According to r2SCAN+U, orthorhombic CoTaO4 (Cmm2) has a ρ of 8.20 g cm⁻³.
At the r²SCAN level, tetragonal ThHfTi2O8 (I-4) shows a ρ of 7.43 g cm⁻³, a ΔE vs. competing phases of 56 meV/atom and an atomization energy per atom of 7.31 eV per atom.
According to r2SCAN+rVV10, orthorhombic RbKBe2O3 (Pnma) has a ρ of 3.04 g cm⁻³, a ΔE vs. competing phases of 8 meV/atom and an atomization energy per atom of 4.91 eV per atom.
According to r²SCAN, hexagonal Na2AuGe (P63/mmc) has a ρ of 5.92 g cm⁻³, a ΔE vs. competing phases of 8 meV/atom, an atomization energy per atom of 2.64 eV per atom and an electronic density of states at the Fermi level N(EF) of 0.50 per eV per atom. Experimentally, Na2AuGe (orthorhombic, Immm) has a density of 6.35 g/cm³ (single crystal, directly measured density).
At the r²SCAN level, orthorhombic La2SnO2S3 (Pnma) shows a ρ of 5.24 g cm⁻³, a ΔE vs. competing phases of -26 meV/atom and an atomization energy per atom of 5.58 eV per atom. In experiments on La2SnO2S3 (orthorhombic), the density is 5.37 g/cm³ (single crystal, calculated from lattice parameters).
At the r2SCAN+U level, monoclinic Na3TlFe2O6 (C2/m) shows a ρ of 5.75 g cm⁻³ and a ΔE vs. competing phases of 38 meV/atom.
At the r2SCAN+D4 level, monoclinic PtCOCl2 (P21/c) shows a ρ of 4.15 g cm⁻³ and a ΔE vs. competing phases of 73 meV/atom.
According to GGA-PBE, NaCl-type yttrium monotelluride has a ρ of 6.13 g cm⁻³, an atomization energy per atom of 4.62 eV per atom and an electronic density of states at the Fermi level N(EF) of 0.61 per eV per atom.
At the r²SCAN level, orthorhombic Mn2CoGa (Ama2) shows a ρ of 7.50 g cm⁻³, a ΔE vs. competing phases of 27 meV/atom, an atomization energy per atom of 3.69 eV per atom and an electronic density of states at the Fermi level N(EF) of 0.41 per eV per atom.
At the r²SCAN level, triclinic SrCu2Cd(CN)6 (P1) shows a ρ of 2.43 g cm⁻³ and an atomization energy per atom of 5.24 eV per atom.
According to r²SCAN, tetragonal Gd2LuAu2 (P4/mbm) has a ρ of 11.57 g cm⁻³, a ΔE vs. competing phases of 32 meV/atom, an atomization energy per atom of 4.56 eV per atom and an electronic density of states at the Fermi level N(EF) of 0.79 per eV per atom.
At the r2SCAN+U level, NiCoF6 (R-3) shows a ρ of 4.39 g cm⁻³ and a ΔE vs. competing phases of 28 meV/atom.
According to r2SCAN+U+rVV10, dittmarite-type KNiPO4·H2O has a ρ of 3.32 g cm⁻³ and a ΔE vs. competing phases of -22 meV/atom.
At the r²SCAN level, tetragonal BaAu7As (P4/nmm) shows a ρ of 13.94 g cm⁻³, a ΔE vs. competing phases of 50 meV/atom, an atomization energy per atom of 3.52 eV per atom and an electronic density of states at the Fermi level N(EF) of 0.35 per eV per atom.
According to r²SCAN, LiSr2PdH6 (Fm-3m) has a ρ of 4.30 g cm⁻³, a ΔE vs. competing phases of 85 meV/atom, an atomization energy per atom of 2.84 eV per atom and an electronic density of states at the Fermi level N(EF) of 0.19 per eV per atom.
According to GGA-PBE, rhombohedral AgPbTe2 (R-3m) has a ρ of 8.01 g cm⁻³, a ΔE vs. competing phases of 65 meV/atom, an atomization energy per atom of 2.74 eV per atom and an electronic density of states at the Fermi level N(EF) of 0.71 per eV per atom.
At the r2SCAN+rVV10 level, TlAc2CuSe4 (I-42d) shows a ρ of 7.68 g cm⁻³ and an atomization energy per atom of 4.70 eV per atom.
At the GGA-PBE level, Re3Be2Si4 (Fddd) shows a ρ of 10.30 g cm⁻³, a ΔE vs. competing phases of 21 meV/atom, an atomization energy per atom of 5.82 eV per atom and an electronic density of states at the Fermi level N(EF) of 0.64 per eV per atom.
According to GGA-PBEsol, tetragonal MnU2O6 (P42/mnm) has a ρ of 8.43 g cm⁻³.
According to r2SCAN+rVV10, monoclinic Pt3BrCl5 (P21) has a ρ of 6.86 g cm⁻³ and an atomization energy per atom of 3.47 eV per atom.
At the r2SCAN+U level, Mn9O10 (P2) shows a ρ of 4.25 g cm⁻³ and a ΔE vs. competing phases of 142 meV/atom.
According to r2SCAN+rVV10, KBiO2 (I4/mcm) has a ρ of 6.70 g cm⁻³, a ΔE vs. competing phases of 388 meV/atom and an atomization energy per atom of 3.45 eV per atom.
At the r2SCAN+rVV10 level, orthorhombic Ba2BeP2 (Pnma) shows a ρ of 4.26 g cm⁻³, a ΔE vs. competing phases of -5 meV/atom and an atomization energy per atom of 4.16 eV per atom.
According to r2SCAN+rVV10, orthorhombic Rb2AuBi (Cmcm) has a ρ of 6.28 g cm⁻³, a ΔE vs. competing phases of -31 meV/atom and an atomization energy per atom of 2.49 eV per atom.